Calculated properties

With r²SCAN, we obtain for a Zn atom (neighbours O at 1.94, 1.97, 1.98, 2.16 and 2.37 Å; nearest metal Zn at 2.91 Å; 4.36 Å from the defect) at an O vacancy holding one H (charge 0; as H on metal; the missing O was bonded to 1 In, 1 Ga and 2 Zn; nearest metals Ga at 1.9 Å, Zn at 2.0 Å, Zn at 2.3 Å, In at 2.8 Å and Ga at 3.6 Å) in amorphous In-Ga-Zn-O (In:Ga:Zn = 1:3:6) (remark: a learned potential made the glass; it may ionize in a larger cell; this form is never the stable one in HSE06) a spin-up minus spin-down s-electron count in the atomic PAW sphere of 0.005 electrons, a p-projected spin density integrated over the atomic PAW sphere of 0.005 electrons and a net spin of d character in the atom's projector augmented-wave sphere of 0.002 electrons.
With DD-PBE0 on HSE06 geometries, we obtain for the Zn_In-F_i associate in c-indium sesquioxide (charge -1, spin 1/2, on the In site with 6 O at a mean 2.18 Å, about C1 symmetry) a N↑ − N↓ summed over all F atoms of 0.05 electrons, a N↑ − N↓ summed over all In atoms of -0.01 electrons, a N↑ − N↓ summed over all O atoms of 0.96 electrons and a N↑ − N↓ summed over all Zn atoms of 0.00 electrons.
Calculations on a freestanding 1.65 nm thick membrane with (101) surface orientation, made of Pt2Si (diplatinum silicide) (I4/mmm, No. 139) (15 atomic layers, both faces Pt-terminated and cut 0.82 Å above the next Si layer) with PBEsol on rescaled r2SCAN geometries (remark: not checked against measurements) yield an energy per atom relative to the bulk crystal at 0 K of 0.178 eV atom⁻¹ and a surface excess energy based on nominal area at 0 K of 1.52 J/m^2.
Calculations on Si-rich a-SiN:H (13% H) containing one added Rh atom (charge -1, Fermi level at mid-gap, mean over cells' lowest sites) with r²SCAN (remark: not checked against measurements; the glass is a bond-switching model) yield a solution energy relative to bulk Rh of 0.21 eV and an E_sol vs. isolated Rh atom of -5.19 eV.
Calculations on Ru(EtCp)2 adsorbed on Ru(0001) precovered with 7.5 CO per nm² (1.59 nm² cell) with r2SCAN+rVV10//rev-vdW-DF2 (remark: the same calculation in rev-vdW-DF2 missed its lab check on clean surfaces) yield a binding energy to the surface (negative if bound) of -2.22 eV and an E_ads − E_ads(clean surface), positive if weaker of -0.39 eV.
With PBEsol (partly with r2SCAN force constants) + T-matrix and Boltzmann transport, we obtain for Pd_C in 4H-carborundum (P63mc, No. 186) (4H polytype, hexagonal (h) C site, neutral, 1e20 defects/cm³, averaged over directions) (remark: the same calculation in r2SCAN missed its lab check; from a small supercell, whose images affect the defect strongly) a k_L (T = 300 K, boundary scattering length 20 nm) of 22.8 W m⁻¹ K⁻¹, a k_L (T = 300 K, boundary scattering length 100 nm) of 44.4 W m⁻¹ K⁻¹ and a k_L (T = 300 K, boundary scattering length 1000 nm) of 66.7 W m⁻¹ K⁻¹.
Calculations on the recoil ejection of Cl from the surface of (100) surface of MgO, initially bare, where 0.7 O per nm² are each replaced by 2 Cl (kick along the outward normal to the Cl atom, which has 2 Cl-Mg bonds to the surface and is outermost, 1.41 nm² cell at 0 K, one trajectory after a recoil of 5.393 eV) with r2SCAN molecular dynamics yield an attractive force drawing Cl back to the surface after 9.72 fs of 1.24 eV/Å, an attractive force drawing Cl back to the surface after 20.41 fs of 1.17 eV/Å, an attractive force drawing Cl back to the surface after 29.93 fs of 0.88 eV/Å and an attractive force drawing Cl back to the surface after 42.03 fs of 0.59 eV/Å.
Calculations on the etch step (*NH)(*O)SiF2 + HF(g) + NH3(g) → (*NH)SiF3 + *OH + NH3(g) (HF breaking the Si-O back bond, with NH3 as the proton's relay; once the site has reacted with 1 HF) on amorphous Si2N2O terminated with 1.7 NH2, 3.4 OH and 3.4 NH groups per nm² (at the Si that starts bonded to F at 1.58, F at 1.60, O at 1.62 and N at 1.68 Å, whose 1.62 Å bond breaks, 1.18 nm² cell) with rev-vdW-DF2//r2SCAN+rVV10 (remark: not checked against measurements; a better way to the gas may need less; its edge-sharing tetrahedra may be unusually reactive; one patch of a glass that a learned potential made; one site of one small amorphous model; the surface is metastable, as it has a lower form) yield a desorption energy E_des of the volatile product of 0.19 eV.
With binary-encounter-Bethe (BEB) theory on G0W0 levels//ωB97X-D3(BJ), we obtain for gaseous Ga(dmae) (name: (2-dimethylaminoethoxo)gallium) (remark: not checked against measurements) an electron energy at the peak of the ionisation cross section of 77 eV.
Calculations on the gas-phase dissociative ionization e⁻ + Mn(CO)4 → Mn(CO)3 + CO⁺ + 2 e⁻ with CCSD(T)//ωB97X-D3(BJ) (remark: not checked against measurements; some of this molecule's thresholds have a large triples correction; a ground state's spin is unsure; spin-contaminated) yield a thermodynamic threshold energy at 0 K of 15.46 eV.
With r²SCAN, we obtain for C on Ga's site with added H near the interface of Si3N4 on the polar faces of GaN (5.7 Å into the GaN from interface 1, the Ga face, (0001), of GaN against Si3N4) (remark: one site in one model; the passivant doesn't stay bonded at the defect; not checked against measurements) a passivation energy referenced to molecular H2 (negative = exothermic, E_F at mid-gap of GaN) of -0.75 eV.
With DD-PBE0 on HSE06 geometries, we obtain for a substitutional vanadium impurity at the Ti site in anatase titania (I41/amd, No. 141) (charge 0, spin 1/2, about Cs symmetry, nucleus: Ti with 6 O at 1.90 to 1.99 Å, 3.01 Å from the atom with the most spin, mean of 2 alike) a site spin magnetisation (Voronoi-cell integration) of 0.005 electrons.
Calculations on the aqueous cleavage of the Ti-O bond of Ti(OSiH3)2(OH)-OSiH3 (a cluster model of a silicate of Ti) by HF (3 further explicit waters, etchant at 1 mol/L, a path on which the metal first binds the new group) with LC-ωPBE-D3(BJ)/SMD//B3LYP-D4 (remark: this method missed its lab check; includes the metal's uptake of water; the metal may hold too few waters; forms with a further bridge, which can be much lower, were left out) yield a ΔG of the product complex vs. separated reactants (25 °C) of -2.9 kJ/mol.
With r2SCAN with HSE06 band edges, we obtain for Fe on Zr's site in Pb2ZrTiO6 (R3m) (in the growth that favours it most, with chemical potentials relative to the elements of -2.59 eV for Fe and -9.04 eV for Zr) (remark: the defect may not keep this charge in a larger cell; not checked against measurements) a formation energy at the VBM for charge state +2 of -0.17 eV and a formation energy at the VBM for charge state -3 of 8.16 eV.
With LC-ωPBE-D3(BJ)/SMD//B3LYP-D4, we obtain for aqueous H2O2 etching of the Hf-O bond in a Hf(OH)3-OZr(OH)3 cluster modelling doped or mixed HfO2 (O-O bond of H2O2 not broken) (3 further explicit waters, etchant at 1 mol/L, an alternative to the lowest path found, a path on which the metal first binds the new group) (remark: this method missed its lab check; the metal has fewer neighbors than in many solids, so may react far more easily than its film; the metal may hold too few waters; ωB97M-V's barriers on metals are below measured ones; forms with a further bridge, which can be much lower, were left out) an activation free energy at 25 °C (largest rise from the reactants or any earlier minimum) of 60.2 kJ/mol.
Calculations on a Si dangling bond (backed by two Si and one O) near the interface of HfO2 on Si(001) (0.6 Å into the Si from interface 2, the lower (001) face of Si against HfO2, total charge 0, reaction: Si• + H2O → Si-OH + H) with LC-ωPBE (remark: one path at one site in one model; the released atom ends up bonded, not free; an end point may not be fully relaxed; the path dips below its start; not checked against measurements) yield a ΔE_IS vs. DB⁰ + H2O(g) of -0.26 eV.
Calculations on an isolated P adatom on the bare AlN(10-10) surface with transition-state theory on PBEsol with r2SCAN+rVV10's prefactor (remark: the same calculation in r2SCAN+rVV10 missed its lab check on barriers) yield an adatom hop rate per path along the easy diffusion direction at 25 °C of 6.5e-06 s⁻¹, an adatom hop rate per path along the easy diffusion direction at 100 °C of 0.027 s⁻¹, an adatom hop rate per path along the easy diffusion direction at 250 °C of 370 s⁻¹ and an adatom hop rate per path along the easy diffusion direction at 400 °C of 72000 s⁻¹.
With GGA-PBEsol, we obtain for the band of the O-H stretch of OH bonded to Hf (the 2nd highest in wavenumber of 3 such; one mode per cell) at the reacting site after the step O-Hf(C5H5)(OH)2* + H2O → O-Hf(OH)3* + CpH (earlier: HfCp(NMe2)3 binds at O-H and loses NMe2 as HNMe2, then H2O replaces the grafted group's NMe2 with OH, releasing HNMe2 (twice)) on α-cristobalite SiO2(101) surface with 4.9 single silanol groups per nm² (1.6 nm² cell) (remark: such values missed their lab check in r2SCAN+rVV10; the product may have lower forms) a harmonic normal-mode frequency of 3766 cm^-1.
With LAK on r2SCAN geometries, we obtain for an O atom (bonded to 1 Ga and 2 Zn; 3.13 Å from the defect) at interstitial H (charge +1; as a hydroxyl; nearest metals Zn at 2.3 Å, Zn at 2.4 Å, Zn at 2.4 Å, Zn at 2.6 Å and Ga at 3.6 Å) in amorphous Ga-Zn oxide (Ga:Zn = 1:1) (remark: such values missed their lab check; a learned potential made the glass) a ¹⁷O quadrupole coupling C_Q (eQV_zz/h) of 4.70 MHz.
Calculations on an added F atom (bonded to 2 W at 2.09 to 2.14 Å with an angle of 96°; 2.0 Å into the monolayer WSe2 from the interface) at a Se vacancy with added 2 F (charge -2; 1.2 Å into the monolayer WSe2 from the interface) in a stack of a-HfO2/1L-WSe2 heterostructure with PBEsol ΔSCF on HSE06+D3(BJ) geometries (remark: atoms' shifts narrowly missed their lab check; one small model of the interface) yield a F 1s binding energy referenced to the valence band maximum of monolayer WSe2, single-line calibrated of 683.60 eV.
Calculations on N_O in cassiterite (stannic oxide) (net spin 2 μB at charge +1 and 1 μB at charge 0) with HSE06 (remark: one charge is never the lowest (negative U); such barriers missed their lab check, and real ones can be far lower) yield a classical hole-capture energy barrier from the crossing of the configuration-coordinate curves, initial charge 0 of 0.12 eV.
Calculations on Os_Hf in monoclinic hafnium dioxide (charge 0, spin 1, about C1 symmetry, nucleus: Hf with 7 O at 2.04 to 2.29 Å, 3.35 Å from the atom with the most spin, mean of 2 alike) with DD-PBE0 on HSE06 geometries (remark: hardly checked against measurements for such a metal; the isotropic part lacks core polarization) yield an A_iso(¹⁷⁷Hf) of 8.37 MHz and an axial part (A∥ − A_iso)/2 of the ¹⁷⁷Hf hyperfine tensor of 0.47 MHz.
With LAK on r2SCAN geometries, we obtain for an O atom (bonded to 2 In and 2 Zn; 3.30 Å from the defect) at an O vacancy with one H 4.1 Å away (charge -1; as H on metal; the missing O was bonded to 2 In and 2 Zn; the metals nearest to the vacant site are Zn at 1.6 Å, In at 1.8 Å, In at 2.5 Å, In at 3.1 Å and Zn at 3.3 Å) in amorphous ternary oxide containing indium and zinc in a mole ratio of 1 to 1 (remark: such values missed their lab check; a learned potential made the glass; metals trap two of the electrons, and in HSE06 such forms are almost never as stable as charge +1) a ¹⁷O quadrupole coupling C_Q (eQV_zz/h) of -2.03 MHz.
Calculations on the Si–O bond cleavage of SiH(CH3)2–OSiH3 by HF in aqueous solution (cluster model of a silylated oxide or low-k dielectric film) (3 further explicit waters, etchant at 1 mol/L, associative path) with B3LYP-D4/C-PCM (remark: this method missed its lab check) yield an increase in Gibbs energy at 25 °C across the pair of points setting the barrier in ωB97M-V of 94.7 kJ/mol.
Calculations on Cd_Pb in rock-salt lead(II) selenide (with the pure elements as reservoirs) with rev-vdW-DF2 with HSE06 band edges (remark: not checked against measurements) yield a defect formation energy at mid-gap of 0.22 eV and a thermodynamically stable charge state at E_F = E_VBM + E_g/2 of 0.00 e.
With transition-state theory on rev-vdW-DF2 with r2SCAN+rVV10's prefactor, we obtain for a single Au adatom on bare wurtzite ZnO(10-10) (remark: the same calculation in r2SCAN+rVV10 missed its lab check on barriers) a single-path hopping rate in the second most favourable direction at 25 °C of 8700 s⁻¹, a single-path hopping rate in the second most favourable direction at 100 °C of 480000 s⁻¹, a single-path hopping rate in the second most favourable direction at 250 °C of 4.6e+07 s⁻¹ and a single-path hopping rate in the second most favourable direction at 400 °C of 5.8e+08 s⁻¹.
With r²SCAN, we obtain for the Hf_Y-N_O associate in bixbyite yttrium(III) oxide (charge 0, on the Y site with 6 O at 2.25 to 2.33 Å, atom: O with 1 Hf at 2.12 Å and 3 Y at 2.33 to 2.38 Å, 2.1 Å from the defect) a net Bader charge on O in the ground state of -1.44 e and a Δq_Bader(O) relative to the pristine bulk of 0.03 e.
Calculations on nitrogen substituting for oxygen together with added hydrogen near the amorphous Al2O3/amorphous InGa3Zn2O8 interface (0.2 Å into the amorphous InGa3Zn2O8 from interface 1) with HISS (remark: one site in one model; a metastable level in HSE06; the passivant doesn't stay bonded at the defect; its depth differs with its charge; the same calculation in HSE06 missed its lab check) yield a trap energy E_T − E_V for the +1/0 transition, with respect to the a-InGa3Zn2O8 valence band of 1.60 eV.
Calculations on an O atom (bonded to 2 In and 2 Ga; to 2 In and 1 Ga without the defect; 2.57 Å from the defect) at an O vacancy (charge 0; the missing O was bonded to 1 In and 3 Ga; nearest metals Ga at 1.6 Å, Ga at 1.7 Å, Ga at 2.3 Å, In at 2.7 Å and Ga at 3.2 Å) in amorphous ternary oxide containing indium and gallium in a mole ratio of 1 to 2 with LAK on r2SCAN geometries (remark: such values missed their lab check; a learned potential made the glass) yield a ¹⁷O quadrupole coupling C_Q (eQV_zz/h) of -2.82 MHz.
With RPBE//rev-vdW-DF2, we obtain for the reaction Zr(MeCp)2* → Zr(cyclo[C(CH2)CHCHCHCH])(MeCp)* + H* on Si-terminated ZrSi2(021) (axes c < a < b) (remark: this method puts whole depositions too far uphill) a surface reaction energy ΔE, each adsorbate in its own cell of -0.11 eV.
With r2SCAN+rVV10, we obtain for the etch step *GeF + HCl(g) → *GeF-Cl + H (on 1 O) (HCl splitting its H-Cl bond) on fluorine-terminated rutile GeO2(110), terminal F 5.6 nm⁻², bridging F 5.6 nm⁻² (1.07 nm² cell) (remark: not checked against measurements; other bonds change too; sensitive to the slab's thickness) a reaction energy ΔE_r (product relative to isolated reactants) of 1.53 eV.
Calculations on the band of the N-H stretch of weakly hydrogen-bonded NH bonded to Hf and Si (one mode per cell) at the reacting site before the step N-Hf(NH2)(NEtMe)2* + NH3 → N-Hf(NH2)2(NEtMe)* + HNEtMe (earlier: Hf(NEtMe)4 binds at N-H and loses NEtMe as HNEtMe, then NH3 replaces the grafted group's NEtMe with NH2, releasing HNEtMe) on β-Si3N4(0001) functionalized with NH2 at 6.0/nm² and NH at 6.0/nm² (1.5 nm² cell) with GGA-PBEsol (remark: not checked against measurements) yield an IR intensity per cell with the field normal to the surface of 4.8 km/mol.